Relaxed structures from a DFT study of these cases:
- N on O's site with added H near the interface of amorphous Al2O3 on amorphous InGaZn4O7
- N on O's site near the interface of amorphous Al2O3 on amorphous InGaZn4O7

They can include metastable forms and reference structures, such as a clean host or a free molecule. Learned potentials proposed many of the starting structures, and made any amorphous part.

A periodic cell (Al52Ga11HIn11NO154Zn44, charge +1, net moment 1 μB), relaxed in r2SCAN:
274
Lattice="11 0 0 0 11 0 0 0 25.5228" pbc="T T T"
O 2.173 0.314 0.014
Al 3.614 1.345 0.05
Zn 3.558 4.395 0.037
Zn 0.553 1.331 0.197
O 5.511 3.897 0.173
O 8.558 7.751 0.181
Al 10.687 4.58 0.367
Zn 2.262 6.957 0.377
Zn 10.52 7.899 0.426
Zn 5.092 8.629 0.386
Ga 6.653 0.503 0.494
O 7.005 9.732 0.589
In 7.558 5.823 0.659
O 3.211 8.835 0.795
Zn 8.612 2.324 1.414
O 3.002 5.593 1.455
O 6.015 7.197 1.46
O 3.942 1.869 1.71
O 10.422 1.578 1.838
O 6.866 1.377 2.103
O 7.743 4 2.074
O 0.884 7.6 2.109
In 7.756 8.464 2.126
In 5.674 3.198 2.247
O 10.853 4.481 2.168
Zn 4.467 6.503 2.406
Zn 1.372 5.705 2.6
O 8.717 6.626 2.592
Zn 2.373 8.902 2.62
Zn 10.72 10.91 2.776
O 9.543 9.388 2.958
Ga 3.049 0.959 3.063
O 1.668 10.68 3.059
Zn 0.34 2.776 3.181
O 4.848 4.861 3.381
Zn 10.479 7.693 3.517
In 8.958 4.827 3.629
O 3.797 7.904 3.631
O 6.966 9.605 3.668
Zn 6.284 0.567 3.782
O 2.162 2.43 3.837
O 4.378 10.947 3.828
O 5.421 2.444 4.322
Zn 5.272 8.937 4.426
O 1.971 5.47 4.481
Ga 8.671 10.068 4.6
O 10.202 3.371 4.735
In 3.422 3.837 4.737
O 10.296 0.2 4.79
Zn 5.77 5.718 4.849
O 0.916 8.388 4.862
O 9.934 6.323 5.06
Zn 2.599 7.332 5.084
Zn 1.049 10.345 5.159
O 7.681 0.524 5.338
O 7.571 4.959 5.272
O 6.367 7.361 5.552
Zn 4.306 0.5 5.715
In 0.377 4.844 5.763
O 8.911 8.692 5.806
Zn 9.455 1.642 5.902
Ga 8.149 6.895 5.894
In 6.507 3.102 5.982
O 2.451 0.237 6.199
O 4.807 4.504 6.177
O 5.137 9.774 6.181
O 1.869 3.592 6.636
In 10.743 7.982 6.607
O 3.282 7.742 6.843
Zn 6.7 10.791 6.884
Zn 1.514 1.659 7.001
O 5.44 1.485 7.067
O 8.144 2.57 7.157
Zn 5.365 8.19 7.236
O 0.576 6.187 7.426
O 0.758 9.522 7.489
Zn 2.771 9.596 7.453
O 10.681 1.541 7.57
O 8.758 6.936 7.721
Zn 4.682 5.171 7.966
Zn 2.338 6.802 8.224
O 6.79 9.653 8.428
Ga 1.991 3.827 8.514
O 5.659 6.772 8.481
Zn 4.223 1.166 8.582
Zn 9.708 2.916 8.569
Zn 0.054 10.897 8.633
Zn 6.961 2.218 8.704
O 6.089 4.046 8.782
Zn 7.39 5.782 8.845
O 2.545 2.096 8.858
Zn 10.268 5.744 8.95
O 3.872 10.276 8.921
O 3.106 5.136 9.096
In 8.399 8.575 9.165
O 8.768 4.519 9.327
O 0.391 4.011 9.385
O 9.535 10.213 9.692
H 6.048 4.125 9.765
O 2.353 7.75 9.842
O 5.681 1.359 9.943
O 8.529 2.075 10.049
Zn 5.718 10.216 10.079
O 10.426 7.172 10.244
O 1.179 10.972 10.246
Zn 5.521 7.23 10.383
O 7.553 7.153 10.408
In 2.855 9.608 10.702
Ga 8.562 0.417 10.838
In 2.132 1.691 10.979
Ga 1.074 7.277 11.047
Ga 8.387 3.694 11.106
Zn 3.432 5.084 11.259
O 4.779 8.825 11.258
Ga 5.369 2.407 11.42
O 3.677 3.151 11.439
O 6.543 3.9 11.382
Zn 0.385 4.4 11.359
Zn 10.794 10.01 11.419
O 7.194 10.369 11.35
Zn 8.974 6.966 11.746
O 3.499 0.313 11.819
O 9.581 4.945 11.822
N 4.959 6.078 11.854
O 1.671 5.766 12.026
O 1.203 8.823 12.038
O 9.788 0.457 12.184
O 0.719 2.679 12.152
O 9.417 8.673 12.634
O 8.432 2.641 12.853
Zn 6.435 5.343 12.859
Zn 4.794 7.853 12.986
Zn 7.762 9.599 13.029
O 5.631 1.612 13.145
Ga 10.181 2.015 13.146
Al 4.117 0.512 13.433
O 8.018 6.244 13.614
Zn 0.021 8.59 13.687
Zn 9.676 5.282 13.784
O 3.051 7.506 13.841
Al 2.004 6.061 14.008
Ga 7.122 2.417 14.12
Zn 1.584 2.678 14.142
Zn 4.324 3.247 14.118
O 6.372 8.33 14.109
O 2.731 4.416 14.205
O 0.214 6.67 14.193
O 3.2 1.648 14.306
O 4.249 9.957 14.329
O 0.224 1.231 14.394
O 10.494 3.704 14.384
O 6.199 4.063 14.357
O 7.224 10.652 14.604
O 1.265 9.606 14.825
Al 2.88 8.887 14.933
Al 7.599 7.317 14.987
Al 5.809 9.767 15.267
Al 0.391 10.987 15.542
O 7.819 1.895 15.76
O 9.096 7.805 15.838
O 1.799 6.002 15.942
O 9.732 10.409 15.944
Al 8.155 0.186 15.976
O 4.345 5.692 16.005
Al 0.161 6.719 16.03
Al 10.75 3.759 16.107
Al 2.942 4.454 16.138
Al 5.9 4.776 16.08
O 4.593 3.245 16.168
O 1.489 3.252 16.244
O 6.826 6.375 16.232
O 5.333 0.152 16.555
O 10.103 5.404 16.573
O 3.207 8.391 16.582
O 6.418 8.904 16.701
O 0.92 0.525 17.049
O 7.398 4.151 16.999
Al 9.754 8.964 16.976
Al 4.839 1.777 17.113
O 0.352 8.187 17.065
O 9.852 2.85 17.25
Al 3.539 6.493 17.421
Al 1.62 1.992 17.523
Al 7.962 2.521 17.538
Al 8.559 5.361 17.549
O 7.752 0.036 17.723
Al 6.44 7.458 17.804
Al 1.941 8.647 17.825
O 3.287 1.532 17.941
O 3.053 4.737 17.921
Al 6.098 10.25 17.984
O 6.168 2.326 18.209
O 5.05 6.536 18.437
O 7.803 6.603 18.571
O 2.444 7.2 18.633
O 9.482 9.429 18.672
O 2.227 10.031 18.838
O 1.098 2.936 18.92
O 8.785 1.908 19.118
Al 10.204 3.07 19.11
O 9.189 4.578 19.1
O 5.978 8.817 19.075
O 5.095 0.131 19.327
Al 8.95 0.144 19.251
Al 3.332 0.341 19.253
Al 2.507 4.18 19.477
Al 5.749 3.094 19.725
O 3.946 3.109 20.1
O 6.468 4.686 20.064
O 1.142 5.292 20.076
Al 5.203 5.925 20.091
Al 10.006 8.499 20.07
Al 8.197 5.618 20.161
O 0.734 8.405 20.151
O 10.68 0.249 20.266
Al 2.03 6.959 20.34
Al 1.189 10.137 20.423
O 9.347 6.988 20.481
O 3.577 5.582 20.643
Al 5.041 8.643 20.575
O 7.756 10.798 20.561
O 2.45 0.421 20.794
Al 6.106 0.343 20.863
O 10.541 3.028 20.95
O 3.311 8.34 20.989
O 5.905 2.066 21.155
O 5.86 7.159 21.195
Al 0.576 4.362 21.432
Al 10.747 1.427 21.674
O 9.527 9.184 21.655
O 5.302 9.984 21.669
Al 4.251 2.632 21.848
O 8.378 5.543 22.041
O 2.194 3.757 22.056
O 1.834 6.638 22.151
Al 9.033 7.292 22.203
Al 8.405 10.479 22.234
O 0.956 10.063 22.368
O 9.235 1.124 22.524
Al 3.289 5.336 22.513
Al 2.351 0.316 22.587
O 3.961 1.147 22.779
O 4.716 4.082 22.819
Al 2.974 8.07 22.76
O 6.84 0.319 23.012
O 1.065 1.611 22.951
O 10.797 4.804 22.982
O 7.634 7.936 23.014
Al 5.975 7.22 23.088
O 4.213 6.829 23.171
O 10.436 7.489 23.298
O 7.556 3.379 23.41
Al 8.965 4.575 23.355
Al 10.618 9.309 23.38
Al 5.069 10.569 23.393
O 3.259 9.847 23.504
Al 7.904 1.659 23.551
Al 0.824 6.353 23.672
Al 1.641 3.262 23.781
O 8.967 9.946 23.906
Al 6.041 4.217 24
O 2.283 5.091 24.101
O 5.758 8.866 24.107
O 6.533 5.881 24.221
O 1.942 7.862 24.243
Al 7.7 8.889 24.56
O 3.02 2.733 24.765
Al 2.122 9.567 25.023
O 5.047 0.415 25.094
O 0.4 3.163 25.127
O 9.078 4.73 25.145
O 0.297 9.538 25.1
O 8.034 1.477 25.279
O 0.351 6.144 25.449

A periodic cell (Al52Ga11HIn11NO154Zn44, charge +1, net moment 1 μB), relaxed in r2SCAN:
274
Lattice="11 0 0 0 11 0 0 0 25.5228" pbc="T T T"
O 2.189 0.322 0.009
Al 3.63 1.355 0.05
Zn 3.575 4.39 0.05
Zn 0.561 1.326 0.203
O 5.525 3.889 0.174
O 8.571 7.755 0.181
Al 10.689 4.576 0.356
Zn 2.264 6.959 0.373
Zn 10.527 7.901 0.435
Zn 5.098 8.637 0.39
Ga 6.654 0.501 0.516
O 7.014 9.731 0.593
In 7.57 5.817 0.668
O 3.216 8.837 0.796
Zn 8.629 2.306 1.42
O 3 5.594 1.447
O 6.021 7.198 1.438
O 3.964 1.876 1.708
O 10.43 1.551 1.837
O 6.885 1.364 2.125
O 7.767 3.979 2.066
O 10.856 4.465 2.148
O 0.88 7.596 2.09
In 7.755 8.449 2.132
In 5.711 3.189 2.275
Zn 4.475 6.508 2.384
Zn 1.361 5.692 2.58
O 8.704 6.596 2.574
Zn 2.369 8.883 2.627
Zn 10.71 10.891 2.795
Ga 3.06 0.944 3.042
O 9.547 9.352 2.982
O 1.676 10.671 3.045
Zn 0.341 2.769 3.172
O 4.883 4.865 3.328
Zn 10.492 7.662 3.515
In 8.955 4.806 3.636
O 3.805 7.896 3.621
O 6.965 9.574 3.676
Zn 6.334 0.603 3.841
O 2.168 2.415 3.812
O 4.415 10.966 3.807
O 5.481 2.487 4.397
O 1.955 5.447 4.45
Zn 5.256 8.964 4.433
Ga 8.667 10.001 4.631
O 10.209 3.358 4.716
In 3.439 3.832 4.659
O 10.303 0.157 4.806
Zn 5.753 5.748 4.835
O 0.956 8.379 4.833
O 9.963 6.312 5.039
Zn 2.625 7.274 5.069
Zn 1.079 10.334 5.137
O 7.574 4.997 5.273
O 7.679 0.428 5.366
O 6.384 7.383 5.556
Zn 4.323 0.567 5.668
In 0.384 4.815 5.754
Zn 9.442 1.561 5.921
Ga 8.158 6.846 5.902
O 8.94 8.647 5.864
O 4.654 4.654 6.093
O 2.471 0.243 6.161
In 6.463 3.235 6.175
O 5.022 9.753 6.213
In 10.809 7.968 6.582
O 1.831 3.556 6.668
O 3.289 7.686 6.827
Zn 6.634 10.785 6.897
O 5.41 1.452 7.049
Zn 1.51 1.627 6.985
O 8.218 2.467 7.147
Zn 5.377 8.119 7.21
Zn 2.913 9.593 7.337
O 0.578 6.163 7.425
O 0.861 9.461 7.508
O 10.718 1.452 7.615
O 8.721 6.819 7.73
Zn 4.672 5.095 7.976
O 6.246 4.019 8.213
Zn 2.356 6.769 8.21
O 6.764 9.598 8.408
Zn 9.716 2.85 8.548
Ga 1.975 3.789 8.528
O 5.601 6.738 8.512
Zn 4.245 1.188 8.575
Zn 0.084 10.806 8.632
Zn 7.004 2.328 8.773
Zn 7.311 5.6 8.803
O 2.544 2.062 8.902
Zn 10.233 5.711 8.912
O 3.898 10.276 8.931
O 3.104 5.091 9.123
In 8.354 8.467 9.088
O 0.39 4.001 9.406
O 8.791 4.448 9.35
O 9.518 10.102 9.658
O 5.696 1.4 9.931
O 2.351 7.675 9.861
Zn 5.696 10.191 10.03
O 8.566 2.023 10.089
O 10.409 7.157 10.219
O 1.148 10.885 10.31
O 7.536 7.072 10.393
Zn 5.526 7.151 10.383
In 2.849 9.563 10.633
Ga 8.537 0.321 10.754
In 2.156 1.643 10.987
Ga 1.041 7.198 11.019
Ga 8.417 3.681 11.1
Zn 3.445 5.107 11.21
O 4.761 8.741 11.254
O 7.136 10.346 11.326
Ga 5.401 2.485 11.375
O 6.603 3.904 11.395
Zn 0.366 4.351 11.365
Zn 10.759 9.872 11.385
O 3.683 3.171 11.486
Zn 8.959 6.936 11.711
O 3.518 0.249 11.788
O 9.585 4.953 11.836
N 4.892 6.143 11.954
O 0.677 2.597 12.111
O 1.631 5.735 12.072
O 1.26 8.7 12.103
O 9.713 0.315 12.174
O 9.398 8.659 12.587
Zn 6.47 5.357 12.777
O 8.507 2.678 12.917
Ga 10.168 1.865 13.03
Zn 4.868 7.809 12.995
H 2.278 8.074 13.044
Zn 7.763 9.64 13.01
O 5.627 1.648 13.133
Al 4.118 0.541 13.393
O 8.006 6.267 13.617
Zn 9.626 5.266 13.792
O 2.827 7.638 13.799
Zn 10.902 8.639 13.755
Al 1.858 5.98 14.024
Ga 7.122 2.452 14.112
Zn 1.519 2.739 14.138
Zn 4.307 3.251 14.052
O 6.354 8.364 14.124
O 3.13 1.667 14.208
O 2.752 4.439 14.21
O 0.165 6.751 14.217
O 6.195 4.1 14.327
O 4.222 9.993 14.339
O 10.742 3.929 14.41
O 0.099 1.334 14.457
O 7.218 10.668 14.599
O 1.211 9.709 14.789
Al 7.583 7.34 14.987
Al 2.825 9.041 15.005
Al 5.797 9.799 15.273
Al 0.339 0.063 15.561
O 7.794 1.918 15.77
O 9.074 7.862 15.821
O 1.755 5.98 15.923
Al 8.124 0.212 15.986
Al 5.9 4.809 16.046
O 4.329 5.727 16.002
Al 0.143 6.758 16.041
O 9.708 10.445 15.959
O 4.59 3.259 16.134
Al 10.822 3.854 16.141
Al 2.966 4.448 16.133
O 6.796 6.415 16.226
O 1.534 3.252 16.271
O 5.332 0.181 16.552
O 10.105 5.471 16.639
O 3.162 8.43 16.581
O 6.379 8.924 16.707
O 7.401 4.194 16.974
Al 9.735 8.996 16.983
O 0.927 0.542 17.061
Al 4.853 1.81 17.112
O 0.344 8.231 17.055
O 9.867 2.924 17.23
Al 1.639 2.003 17.541
Al 7.978 2.573 17.519
Al 3.55 6.475 17.456
Al 8.567 5.373 17.579
O 7.74 0.022 17.728
Al 6.433 7.475 17.807
O 3.306 1.545 17.946
O 3.067 4.739 17.926
Al 1.919 8.659 17.861
Al 6.088 10.265 17.995
O 6.181 2.364 18.2
O 5.053 6.544 18.451
O 7.798 6.622 18.576
O 2.439 7.199 18.63
O 9.482 9.44 18.679
O 2.244 10.051 18.845
O 1.106 2.946 18.93
O 8.807 1.911 19.072
Al 10.213 3.085 19.108
O 9.168 4.576 19.121
O 5.971 8.828 19.081
Al 8.948 0.153 19.247
O 5.111 0.156 19.337
Al 3.35 0.36 19.267
Al 2.517 4.189 19.492
Al 5.757 3.104 19.728
O 3.955 3.114 20.104
O 6.47 4.698 20.071
O 1.142 5.301 20.073
Al 5.207 5.932 20.106
O 0.742 8.421 20.121
Al 10.011 8.509 20.073
Al 8.19 5.632 20.178
O 10.685 0.262 20.266
Al 2.035 6.963 20.346
Al 1.194 10.155 20.428
O 9.354 6.995 20.483
O 3.576 5.586 20.641
Al 5.044 8.649 20.584
O 7.767 10.814 20.563
O 2.458 0.436 20.799
Al 6.119 0.354 20.889
O 10.54 3.037 20.947
O 3.312 8.341 20.986
O 5.919 2.081 21.157
O 5.867 7.166 21.201
Al 0.575 4.371 21.432
Al 10.752 1.438 21.677
O 9.535 9.193 21.654
O 5.301 9.99 21.671
Al 4.265 2.638 21.854
O 2.194 3.766 22.05
O 8.375 5.557 22.044
O 1.834 6.646 22.15
Al 9.038 7.303 22.207
Al 8.418 10.488 22.236
O 0.966 10.064 22.362
O 9.242 1.134 22.529
Al 3.291 5.34 22.521
Al 2.361 0.323 22.592
O 3.973 1.152 22.779
O 4.721 4.092 22.818
Al 2.976 8.077 22.763
O 1.074 1.615 22.946
O 6.844 0.327 22.995
O 10.793 4.816 22.975
O 7.64 7.948 23.016
Al 5.981 7.226 23.099
O 4.216 6.836 23.168
O 10.444 7.499 23.296
O 7.558 3.382 23.404
Al 8.962 4.582 23.353
Al 10.628 9.317 23.387
Al 5.076 10.568 23.4
O 3.264 9.852 23.504
Al 7.907 1.664 23.557
Al 0.825 6.357 23.672
Al 1.65 3.265 23.782
O 8.975 9.954 23.906
Al 6.046 4.221 24.006
O 2.286 5.093 24.099
O 5.762 8.873 24.107
O 6.54 5.885 24.22
O 1.944 7.868 24.242
Al 7.712 8.894 24.567
O 3.032 2.738 24.76
Al 2.131 9.572 25.03
O 5.058 0.417 25.094
O 0.403 3.157 25.117
O 9.08 4.731 25.137
O 0.307 9.549 25.101
O 8.026 1.475 25.283
O 0.351 6.142 25.441

A periodic cell (Al52Ga11HIn11NO154Zn44, charge +1, net moment 1 μB), relaxed in r2SCAN:
274
Lattice="11 0 0 0 11 0 0 0 25.5228" pbc="T T T"
O 2.19 0.319 0.006
Al 3.632 1.351 0.042
Zn 3.58 4.39 0.048
Zn 0.562 1.325 0.185
O 5.528 3.886 0.167
O 8.57 7.752 0.177
Al 10.693 4.576 0.356
Zn 2.268 6.951 0.359
Zn 10.525 7.898 0.431
Zn 5.098 8.637 0.379
Ga 6.654 0.499 0.516
O 7.014 9.73 0.584
In 7.57 5.817 0.66
O 3.217 8.834 0.791
Zn 8.621 2.312 1.411
O 2.995 5.595 1.444
O 6.014 7.199 1.433
O 3.963 1.873 1.702
O 10.426 1.559 1.819
O 6.878 1.363 2.125
O 7.766 3.984 2.058
O 10.854 4.47 2.149
O 0.874 7.602 2.096
In 7.744 8.449 2.123
In 5.713 3.194 2.264
Zn 4.463 6.521 2.379
Zn 1.357 5.701 2.579
O 8.694 6.6 2.57
Zn 2.372 8.882 2.614
Zn 10.682 10.892 2.752
Ga 3.052 0.955 3.031
O 9.538 9.354 2.963
O 1.663 10.676 3.019
Zn 0.325 2.769 3.166
O 4.873 4.87 3.305
Zn 10.481 7.668 3.511
In 8.944 4.813 3.633
O 3.797 7.904 3.629
O 6.951 9.593 3.654
O 2.152 2.413 3.81
O 4.379 10.985 3.841
Zn 6.296 0.624 3.853
O 5.484 2.51 4.38
Zn 5.272 8.948 4.443
O 1.95 5.46 4.45
In 3.431 3.836 4.637
Ga 8.647 10.021 4.605
O 10.19 3.359 4.709
O 10.287 0.171 4.777
Zn 5.744 5.753 4.806
O 0.941 8.398 4.851
O 9.959 6.321 5.03
Zn 1.075 10.353 5.036
Zn 2.616 7.294 5.083
O 7.564 5.015 5.266
O 7.667 0.446 5.357
O 6.349 7.388 5.548
Zn 4.26 0.507 5.716
In 0.374 4.815 5.741
O 8.911 8.66 5.829
Zn 9.41 1.574 5.904
Ga 8.126 6.862 5.889
O 4.639 4.672 6.063
O 2.393 0.176 6.207
In 6.434 3.244 6.169
O 5.063 9.76 6.209
O 1.807 3.532 6.643
In 10.761 7.957 6.567
O 3.258 7.712 6.854
Zn 6.639 10.819 6.909
Zn 1.469 1.62 6.985
O 5.358 1.458 7.051
O 8.175 2.467 7.145
Zn 5.344 8.159 7.234
O 0.546 6.148 7.419
Zn 2.8 9.579 7.425
O 10.672 1.439 7.603
O 8.716 6.86 7.709
O 0.812 9.291 7.701
Zn 4.676 5.173 7.924
O 6.224 4.06 8.191
Zn 2.252 6.844 8.221
O 6.762 9.662 8.446
Zn 9.662 2.851 8.538
Ga 1.95 3.795 8.496
O 5.609 6.788 8.526
Zn 4.202 1.148 8.581
Zn 0.019 10.786 8.603
Zn 6.934 2.364 8.779
Zn 7.301 5.638 8.791
O 2.527 2.079 8.9
Zn 10.218 5.717 8.919
O 3.079 5.12 9.01
O 3.855 10.246 8.966
In 8.371 8.514 9.07
O 8.765 4.479 9.344
O 0.369 3.982 9.39
O 9.47 10.163 9.689
O 5.61 1.457 9.955
O 2.452 7.509 10.014
O 8.489 2.069 10.069
Zn 5.694 10.223 10.078
O 10.396 7.17 10.205
O 1.151 10.857 10.221
O 7.582 7.125 10.381
Zn 5.624 7.256 10.417
In 2.841 9.535 10.718
Ga 8.522 0.397 10.813
In 2.029 1.593 10.929
Zn 3.351 5.703 10.901
Ga 8.387 3.713 11.101
Ga 0.969 7.26 11.095
Zn 0.383 4.373 11.338
O 4.778 8.812 11.3
Ga 5.407 2.507 11.425
O 3.62 3.229 11.423
O 6.564 3.948 11.409
Zn 10.724 9.956 11.386
O 7.11 10.45 11.397
Zn 8.951 6.962 11.739
O 3.44 0.305 11.814
O 9.594 4.952 11.827
N 4.94 6.125 11.874
O 1.627 5.756 12.045
O 1.168 8.813 12.036
O 9.784 0.459 12.136
O 0.739 2.656 12.149
H 3.332 3.61 12.276
O 9.39 8.681 12.627
O 8.452 2.656 12.874
Zn 6.421 5.351 12.852
Zn 4.781 7.833 13.028
Zn 7.726 9.606 13.02
O 5.6 1.667 13.141
Ga 10.182 1.99 13.122
Al 4.105 0.507 13.408
O 8.011 6.242 13.615
Zn 10.989 8.608 13.7
Zn 9.676 5.274 13.777
O 3.02 7.505 13.845
Al 1.994 6.035 13.973
Ga 7.143 2.431 14.13
O 6.373 8.339 14.119
Zn 1.57 2.664 14.168
O 2.781 4.382 14.156
O 0.195 6.689 14.172
O 3.194 1.638 14.303
Zn 4.387 3.177 14.281
O 4.242 9.962 14.332
O 0.206 1.221 14.389
O 10.547 3.72 14.382
O 6.217 4.074 14.389
O 7.212 10.672 14.606
O 1.256 9.61 14.826
Al 2.868 8.884 14.933
Al 7.602 7.319 14.986
Al 5.805 9.777 15.276
Al 0.384 10.988 15.547
O 7.828 1.9 15.775
O 9.106 7.804 15.83
O 1.765 5.948 15.884
O 9.729 10.405 15.947
Al 8.151 0.187 15.983
O 4.341 5.691 16.008
Al 0.15 6.724 16.001
Al 10.776 3.779 16.109
Al 2.929 4.474 16.141
Al 5.917 4.795 16.106
O 1.513 3.242 16.244
O 4.622 3.249 16.24
O 6.818 6.393 16.234
O 5.34 0.154 16.572
O 10.111 5.412 16.577
O 3.204 8.374 16.578
O 6.43 8.911 16.707
O 0.922 0.53 17.048
O 7.414 4.165 17.016
Al 9.76 8.958 16.978
O 0.36 8.177 17.058
Al 4.865 1.767 17.168
O 9.872 2.871 17.25
Al 3.575 6.497 17.444
Al 1.636 1.988 17.53
Al 7.985 2.532 17.545
Al 8.591 5.355 17.57
O 7.762 0.031 17.731
Al 6.462 7.462 17.808
Al 1.944 8.64 17.828
O 3.046 4.756 17.921
O 3.297 1.524 17.957
Al 6.113 10.247 17.997
O 6.203 2.325 18.236
O 5.081 6.522 18.443
O 7.828 6.607 18.571
O 2.464 7.201 18.638
O 9.496 9.425 18.672
O 2.234 10.028 18.835
O 1.116 2.939 18.919
O 8.814 1.905 19.11
Al 10.227 3.07 19.114
O 9.209 4.576 19.116
O 5.984 8.811 19.079
O 5.11 0.135 19.332
Al 8.965 0.142 19.252
Al 3.345 0.327 19.263
Al 2.522 4.187 19.482
Al 5.773 3.101 19.744
O 3.966 3.12 20.096
O 6.491 4.692 20.075
O 1.154 5.292 20.077
Al 5.221 5.924 20.105
O 0.746 8.402 20.145
Al 10.018 8.498 20.072
Al 8.213 5.62 20.172
O 10.692 0.247 20.266
Al 2.043 6.959 20.344
Al 1.198 10.134 20.427
O 9.362 6.987 20.486
O 3.59 5.586 20.643
Al 5.051 8.643 20.582
O 7.768 10.8 20.559
O 2.461 0.414 20.797
Al 6.121 0.348 20.881
O 10.56 3.024 20.95
O 3.32 8.341 20.989
O 5.913 2.071 21.168
O 5.873 7.162 21.202
Al 0.591 4.36 21.433
Al 10.758 1.423 21.678
O 9.537 9.186 21.653
O 5.305 9.987 21.669
Al 4.252 2.639 21.851
O 8.388 5.546 22.043
O 2.212 3.752 22.052
O 1.845 6.639 22.15
Al 9.042 7.295 22.207
Al 8.418 10.479 22.233
O 0.966 10.062 22.367
O 9.245 1.125 22.525
Al 3.301 5.339 22.519
Al 2.362 0.315 22.59
O 3.969 1.15 22.779
O 4.728 4.09 22.815
Al 2.982 8.073 22.761
O 6.848 0.319 22.997
O 1.078 1.609 22.95
O 10.807 4.805 22.975
O 7.644 7.942 23.014
Al 5.986 7.222 23.096
O 4.221 6.834 23.172
O 10.447 7.492 23.296
O 7.566 3.376 23.402
Al 8.973 4.572 23.351
Al 10.629 9.311 23.385
Al 5.079 10.566 23.395
O 3.268 9.848 23.503
Al 7.91 1.657 23.554
Al 0.829 6.353 23.668
Al 1.655 3.264 23.782
O 8.978 9.949 23.904
Al 6.053 4.215 24
O 2.292 5.092 24.098
O 5.765 8.87 24.101
O 6.545 5.88 24.216
O 1.945 7.868 24.237
Al 7.713 8.892 24.562
O 3.035 2.738 24.76
Al 2.131 9.57 25.025
O 5.059 0.412 25.092
O 0.408 3.158 25.117
O 9.085 4.728 25.134
O 0.307 9.546 25.102
O 8.026 1.471 25.28
O 0.355 6.142 25.44
